Simulation summary

- amorphous In-Ga-Zn oxide (In:Ga:Zn = 2:1:2), O atom (neighbours Zn at 2.00 Å (which has 4 O), In at 2.05 Å (6 O), In at 2.09 Å (5 O)), defect-free, quenched sample 3, 1 eV broadening, energy scale calibrated to ZnO's measured peak: r²SCAN with half a core hole (remark: such values missed their lab check; a learned potential made the glass) onset of the O K-edge absorption (where the cross-section reaches 0.25 Mb) 530.65 eV, centroid of the O K-edge absorption (over 528 to 548 eV) 538.51 eV, peak energy of the O K-edge absorption (1st of 3 peaks) 533.2 eV, peak energy of the O K-edge absorption (2nd of 3 peaks) 538.3 eV, peak energy of the O K-edge absorption (3rd of 3 peaks) 546.0 eV
- O adsorbed on clean Al(110), coverage 2.2 nm⁻², removal of one surface atom as Al(g), 0.90 nm² cell: r²SCAN+rVV10 (remark: not checked against measurements; an upper bound) removal energy (at the easiest site found, with any ligands taken from the surface) 4.17 eV
- a-In–Ga–Zn–O with cation ratio In:Ga:Zn = 1:1:2, In atom (neighbours O at 2.11, 2.12, 2.13, 2.16 and 2.21 Å; nearest metal Zn at 3.06 Å; 3.95 Å from the defect) at an O vacancy (charge +1; the missing O was bonded to 1 In and 2 Zn; nearest metals Zn at 1.7 Å, Zn at 2.2 Å, In at 2.2 Å, Zn at 2.8 Å and In at 3.2 Å): HSE06 on r²SCAN geometries (remark: not checked against measurements; a learned potential made the glass; it may ionize in a larger cell; this method's Ga and In couplings were 30 to 70% too small in two measured radicals; the isotropic part lacks core polarization; this form is never the stable one in HSE06) isotropic ¹¹⁵In hyperfine coupling 105 MHz, principal ¹¹⁵In hyperfine value (smallest in size) 104 MHz, principal ¹¹⁵In hyperfine value (middle in size) 104 MHz, principal ¹¹⁵In hyperfine value (largest in size) 106 MHz
- amorphous InGaZnO4 cooled from the melt at 270 K/ps, O atom (neighbours Ga at 1.84 Å (which has 4 O), In at 2.10 Å (5 O), In at 2.13 Å (6 O)), defect-free, quenched sample 8: r²SCAN ΔSCF (remark: not checked against measurements; a learned potential made the glass) core-level O 1s binding-energy shift (relative to its element's mean in the defect-free film) 0.27 eV
- α-quartz silicon(IV) oxide, substitutional gallium on the silicon site neighboring substitutional carbon on the oxygen site, charge -1, spin 1, about C1 symmetry, nucleus: O with 2 Si at 1.61 to 1.62 Å, 2.81 Å from the atom with the most spin: HSE06 isotropic ¹⁷O hyperfine coupling a -9.55 MHz, axial ¹⁷O hyperfine coupling b (A∥ = a + 2b) -2.51 MHz, quadrupole coupling eQVzz/h of ¹⁷O -5.26 MHz, field-gradient asymmetry η 0.26, net spin on the atom (in its Voronoi cell) 0.035 electrons, net s spin on the atom (in its PAW sphere) 0.002 electrons
- wurtzite ZnO (P63mc), Mo on Zn's site: r²SCAN (remark: the spin is unsure) unpaired electrons (charge +4) 0.0, unpaired electrons (charge +3) 1, unpaired electrons (charge +2) 2, local moment on the Mo atom (charge +3, in its PAW sphere) 0.83 μB, local moment on the Mo atom (charge +2, in its PAW sphere) 1.63 μB
- dissociation of gas-phase ReO2F⁺ into ReO2⁺ and F: ωB97M-V//ωB97X-D3(BJ) (remark: not checked against measurements; a ground state's spin is unsure) dissociation energy at 0 K 5.11 eV
- Li-Hf co-doped wurtzite AlN with 4.17% Li and 8.33% Hf on the cation sites, stress-free, one quasi-random Al42Hf4Li2N48 cell, single domain: r²SCAN+rVV10 (remark: this method missed its lab check) piezoelectric constant d33 8.2 pm/V, piezoelectric constant d31 -3.2 pm/V, piezoelectric constant d15 -2.8 pm/V, piezoelectric constant d33,f of a clamped film (along c) 5.85 pm/V
- polar orthorhombic (Pca21) HfO2 with Be on 6.25% of the cation sites and compensating vacancies on 3.12% of the O sites, stress-free, one quasi-random Hf30Be2O62 cell, uniform polarization reversal through the tetragonal structure: HSE06 on r²SCAN+rVV10 geometries (remark: not checked against measurements; the tetragonal structure is distorted) switching barrier 53.5 meV per formula unit
- cubic elemental tantalum (Im-3m, No. 229), palladium at a substitutional site: PBEsol + defect scattering theory residual resistivity in the dilute limit 2.89 μΩ cm per at.%
- Si0.5Ge0.5(100)-(2×1), with one Cl on each dimer atom, reaction Cl* + SiH3Me → H* + SiH2MeCl (SiH3Me = methylsilane), 1.22 nm² cell: HSE06-D3(BJ)//r²SCAN+rVV10 (remark: r2SCAN+rVV10 missed its lab check on barriers; one random arrangement of the alloy) activation barrier (from the adsorbed state) 1.19 eV, transition-state energy (relative to the separated reactants) 0.95 eV
- dissociation of gas-phase GeOF⁺ into GeO⁺ and F: ωB97M-V//ωB97X-D3(BJ) (remark: not checked against measurements) dissociation energy at 0 K 2.93 eV
- elementary step BHBr2* + * → BHBr* + Br* on Mo(110): harmonic transition-state theory on rev-vdW-DF2 (remark: this method missed its lab check on barriers; the saddle is mainly another motion than the bond's breaking) log10 of the forward rate constant in s⁻¹ (200 °C) 12.1, log10 of the forward rate constant in s⁻¹ (300 °C) 12.2, log10 of the forward rate constant in s⁻¹ (400 °C) 12.2, log10 of the backward rate constant in s⁻¹ (300 °C, per site at unit coverages) 1.8, log10 of the reaction probability per collision from the gas (300 °C) 0.0
- (0001) face of hexagonal-phase La2O3 after hydroxylation, with OH at an areal density of 10.0 nm⁻², C atom (in C6H16HfN2; bonded to 2 H, N and C; one of 2 alike) of the adsorbed product of the step O-H* + O-Hf(NEtMe)3* → (O)2Hf(NEtMe)2* + HNEtMe (earlier: Hf(NEtMe)4 binds at O-H and loses NEtMe as HNEtMe), coverage 0.83 per nm²: r²SCAN+rVV10 (remark: one of several forms of this termination; the surface is metastable, as it has a lower form; the product may have lower forms) shortest bond length C-H 1.10 Å, longest bond length C-H 1.11 Å, bond length C-N 1.46 Å, bond length C-C 1.53 Å, height above the adsorbate-free surface's top heavy atom 2.6 Å
- short-circuited SrMoO3/KNbO3/SrMoO3 (001) capacitor with a tetragonal P4mm film and MoO2-terminated electrodes, 17 cation planes thick, ending in KO, cubic perovskite SrMoO3 strained to fit the film, abrupt single-domain model: LDA on r²SCAN+rVV10 geometries (remark: the same calculation in HSE06 missed its lab check; sensitive to the k-mesh; carriers spilled into the film in r2SCAN+rVV10, so barriers and fields reflect a pinned band edge, not the interface) electron barrier (interface that the polarization points away from) -0.04 eV, electron barrier (interface that the polarization points toward) -0.44 eV, hole barrier (interface that the polarization points away from) 1.56 eV, hole barrier (interface that the polarization points toward) 1.96 eV
- MoCl3/MoSi2(10-11) (hexagonal phase, Si termination): detailed balance with unit sticking on optB88-vdW//rev-vdW-DF2 (remark: the same calculation in rev-vdW-DF2 missed its lab check on binding energies; the surface itself rearranges; some starts fell apart, so it may be short-lived) log10 of the desorption rate constant in s⁻¹ (200 °C) -20.4, log10 of the desorption rate constant in s⁻¹ (300 °C) -13.7, log10 of the desorption rate constant in s⁻¹ (400 °C) -8.9
- rhombohedral aluminum(III) oxide (R-3c, No. 167), corundum-type structure, in tension along [0001], other stresses relaxed: r²SCAN (remark: past the first instability in r2SCAN) shortest Al-O distance (among the unstrained crystal's neighbours, at the highest stress) 1.87 Å, longest Al-O distance (among the unstrained crystal's neighbours, at the highest stress) 2.21 Å
- cubic In4AsP3 (P-43m, No. 215), tantalum interstitial, an ordered alloy, with the pure elements as reservoirs: HSE06 (remark: a lower state may be missing; an unsure finite-size correction; a hybrid suits this metal reservoir poorly; not checked against measurements) formation energy with Fermi level at valence band top (charge +5) 0.95 eV
- gaseous SiO(OH)2, name: dihydroxooxosilicon: binary-encounter-Bethe (BEB) theory on Hartree-Fock orbitals with an ωB97M-V threshold (remark: not checked against measurements) electron-impact ionization rate coefficient (Maxwellian electrons, kT = 2 eV) 9.7e-17 m³/s, electron-impact ionization rate coefficient (Maxwellian electrons, kT = 3 eV) 9.2e-16 m³/s, electron-impact ionization rate coefficient (Maxwellian electrons, kT = 5 eV) 6.9e-15 m³/s, electron-impact ionization rate coefficient (Maxwellian electrons, kT = 10 eV) 4.1e-14 m³/s
- the gas-phase dissociative electron attachment e⁻ + SiMe(NC4H8) → SiMe + NC4H8⁻, ligand: pyrrolidino: r²SCAN-D4//ωB97X-D3(BJ) (remark: not checked against measurements) thermochemical threshold energy at 0 K 3.29 eV
- gaseous SiCl(OSiH3), name: chloro(siloxo)silicon: PBE0-D3(BJ)//ωB97X-D3(BJ) (remark: not checked against measurements) vertical ionization energy 9.72 eV, adiabatic ionization energy 8.94 eV, vertical electron affinity 0.48 eV, adiabatic electron affinity 0.81 eV, anion vertical detachment energy 1.11 eV
- free pair of neutral magnesium and potassium atoms, lowest electronic state found, classical scattering by the repulsive part of the potential, by centre-of-mass energy: scalar-relativistic r²SCAN (remark: not checked against measurements) momentum-transfer cross section (at 100 eV) 3.22 Å², momentum-transfer cross section (at 300 eV) 1.61 Å², momentum-transfer cross section (at 1000 eV) 0.716 Å², momentum-transfer cross section (at 3000 eV) 0.297 Å²
- polar orthorhombic (Pca21) Hf0.5Zr0.5O2 with Gd on 6.25% of the cation sites and compensating vacancies on 1.56% of the O sites, (111) film at +3% biaxial strain, one quasi-random Hf15Zr15Gd2O63 cell, single domain, axis 1 the long one and 3 along the polarization as counted from fluorite: LDA (remark: not checked against measurements) piezoelectric constant e33 -1.83 C/m², piezoelectric constant e31 -2.35 C/m², piezoelectric constant e32 -2.28 C/m², piezoelectric constant e15 -0.31 C/m², piezoelectric constant e24 0.85 C/m²
- wurtzite GaN with 12.5% Ca on the cation sublattice compensated by V_N on 4.17% of N sites, stress-free, one quasi-random Ga42Ca6N46 cell: r²SCAN+rVV10 (remark: not checked against measurements) lattice constant a 3.245 Å, lattice constant c 5.201 Å
- a-In–Ga–Zn–O with cation ratio In:Ga:Zn = 2:1:1, metal atom (of those within 4 Å) whose 1s level changes most at interstitial H (charge +1): HSE06 on r²SCAN geometries (remark: such values missed their lab check, which had only other elements; a learned potential made the glass; some sites include a lasting rearrangement of the glass) size of the quadrupole coupling C_Q of ¹¹⁵In (mean over 17 sites where that is In) 268 MHz, size of the quadrupole coupling C_Q of ¹¹⁵In (lowest of 17 sites where that is In) 122 MHz, size of the quadrupole coupling C_Q of ¹¹⁵In (highest of 17 sites where that is In) 385 MHz, scatter (1σ) of the size of the quadrupole coupling C_Q of ¹¹⁵In (over 17 sites where that is In) 80 MHz, size of the quadrupole coupling C_Q of ¹¹⁵In (mean over the 9 sites where it's bonded to 5 O) 279 MHz, size of the quadrupole coupling C_Q of ¹¹⁵In (mean over the 8 sites where it's bonded to 6 O) 255 MHz
- aqueous equilibrium [TaF6]⁻ + F⁻ ⇌ [TaF7]²⁻: r²SCAN-D4/SMD//B3LYP-D4 with no outer waters (remark: the same calculation in ωB97M-V/SMD missed its lab check; the method's mean absolute error on like measurements is 8.8 log units) log10 of the binding constant at 25 °C 9.6
- cubic carbon (Fd-3m, No. 227), in biaxial tension in (100), equal strains in the plane, free along its normal: r²SCAN distance between the C-C neighbours that the load stretches most (at 10% biaxial strain) 1.636 Å, distance between the C-C neighbours that the load stretches most (at 12% biaxial strain) 1.655 Å, distance between the C-C neighbours that the load stretches most (at 14% biaxial strain) 1.675 Å, distance between the C-C neighbours that the load stretches most (at 16% biaxial strain) 1.695 Å, distance between the C-C neighbours that the load stretches most (at 18% biaxial strain) 1.715 Å, distance between the C-C neighbours that the load stretches most (at 20% biaxial strain) 1.735 Å
- beta-trisilicon tetranitride, substitutional antimony on the nitrogen site, charge -3, spin 1/2, on the N site with 3 Si at a mean 1.74 Å, about C1 symmetry, nucleus: Sb with 3 Si at 2.39 to 2.69 Å, part of the defect and with the most spin: r²SCAN on HSE06 geometries (remark: this charge is never the stable one) quadrupole coupling eQVzz/h of ¹²¹Sb 340 MHz, net spin on the atom (in its Voronoi cell) 0.246 electrons
- the reaction Co(tmeda)* → Co(CH3N(CH2)CH2CH2N(CH3)CH3)* + H* on Si-terminated CoSi2(111), tmeda: tetramethylethylenediamine: RPBE//rev-vdW-DF2 (remark: this method puts whole depositions too far uphill) reaction energy (each species adsorbed separately) 0.20 eV
- Si dangling bond (backed by two Si and one O) with added OH near the interface of La-doped HfO2/SiO2 on Si(001), 0.4 Å into the Si from interface 4, the lower (001) face of Si against SiO2: HSE06 (remark: one site in one model; shallow levels aren't counted; a lower structure may be missing) stable charge across the gap of Si 0.00 e
- a C dangling bond (backed by three C, a C on a Si site of the top layer) with added F near the interface of SiO2 on the polar faces of 4H-SiC (model 4), 1.1 Å into the 4H-SiC from interface 1, the Si face, (0001), of 4H-SiC against SiO2: r²SCAN (remark: one site in one model; the site was built around H, so may be tight; a lower structure may be missing; not checked against measurements) binding energy (positive if bound) relative to a free F atom (charge 0 before and after) 4.53 eV, binding energy (positive if bound) relative to a free F atom (Fermi level at the VBM of 4H-SiC) 3.49 eV, binding energy (positive if bound) relative to a free F atom (Fermi level at mid-gap of 4H-SiC) 4.53 eV, binding energy (positive if bound) relative to a free F atom (Fermi level at the CBM of 4H-SiC) 4.53 eV
- ethanethiol inhibitor adsorbed on uncovered Rh(111), coverage 1.01 per nm², intact: vdW-DF2 (remark: the same calculation in r2SCAN+rVV10 missed its lab check; at best metastable, as a reacted form is lower in r2SCAN+rVV10) adsorption energy (negative if bound) -0.83 eV